Computed values

Task: estimate the DFT-HSE06 result for Ta substituting for Al in alpha-Al₂O₃ (charge +1, spin 1/2, about C1 symmetry, nucleus: Al with 6 O at 1.84 to 1.99 Å, 3.54 Å from the atom with the most spin) (remark: the isotropic part lacks core polarization).
Answer: isotropic ²⁷Al hyperfine coupling a 23.9 MHz and axial ²⁷Al hyperfine coupling b (A∥ = a + 2b) 1.65 MHz

Task: estimate the PBEsol on HSE06 geometries result for Hf on Al's site next to Sc on Al's site in wurtzite AlN [P63mc] (charge 0, spin 1/2, about C1 symmetry, nucleus: Al with 4 N at 1.88 to 1.89 Å, 5.32 Å from the atom with the most spin) (remark: the isotropic part lacks core polarization).
Answer: isotropic ²⁷Al hyperfine coupling a 22.5 MHz and axial ²⁷Al hyperfine coupling b (A∥ = a + 2b) 0.79 MHz